Calculated properties

crystal; symmetry; theory; volume per atom [Å³ per atom]
ScRu₂Al; No. 225; DFT-r2SCAN; 14.7